Calculated properties

Formula  Symmetry  Case  Functional  Calculated band gap [eV]
CuKTe  -  (11-20) slab, ca. 11 Å thick, in the ordered crystal's own setting  HSE06  2.18
tetragonal Nb2Rh(100) surface  I4/mcm  film thickness 9.3 Å  r2SCAN+SOC  0.00